DFT results

zinc-blende aluminum phosphide in F4̄3m, Ar interstitial defect / DD-RSH-CAM (remark: a lower state may be missing; this method missed its lab check) / only stable charge 0.00 e
alpha-bismuth selenide, La-for-Bi substitution / HSE06 (remark: this method missed its lab check) / only stable charge 0.00 e
MgZnSe2 in P-4m2, Ca on Mg's site, an ordered alloy / HSE06 / only stable charge 0.00 e
zinc-blende ZnTe, Be-for-Zn substitution / DD-RSH-CAM / only stable charge 0.00 e
cubic zinc sulfide, Co-for-Zn substitution / DD-RSH-CAM (remark: this method missed its lab check) / only stable charge 0.00 e
cubic scandium oxide in Ia3̄, Er-for-Sc substitution, on the 24d site with 6 O neighbours at a mean 2.12 Å / r2SCAN with HSE06 band edges / only stable charge 0.00 e
rock-salt lead selenide in Fm3̄m, Be-for-Pb substitution / HSE06 (remark: this method missed its lab check) / only stable charge 0.00 e
Bi1 Sb1 Te3 in P2/m, O-for-Te substitution, an ordered alloy, on the 2n site with 1 Sb + 2 Bi neighbours at a mean 3.04 Å / DD-RSH-CAM (remark: a lower state may be missing; this method missed its lab check) / only stable charge 0.00 e
Al3 Ga1 P4 in P4̄3m, Gd-for-Ga substitution, an ordered alloy / HSE06 / only stable charge 0.00 e
wurtzite cadmium selenide in P6₃mc, Sr-for-Cd substitution / HSE06 (remark: a further charge may be stable) / only stable charge 0.00 e
Al8SbAs7 in F-43m, Bi on As's site, an ordered alloy, on the 4b site with 4 Al neighbours at a mean 2.48 Å / r2SCAN with HSE06 band edges / only stable charge 0.00 e
Ge4Se3S in P-1, Te on Se's site, an ordered alloy, on the 2i site with 3 Ge neighbours at a mean 2.56 Å / DD-RSH-CAM / only stable charge 0.00 e
zinc-blende gallium phosphide in F4̄3m, K interstitial defect / DD-RSH-CAM (remark: the carriers may be the host's own; a lower state may be missing; a further charge may be stable; this method missed its lab check) / only stable charge 1 e
zinc-blende cadmium telluride in F4̄3m, Zn-for-Cd substitution / HSE06 / only stable charge 0.00 e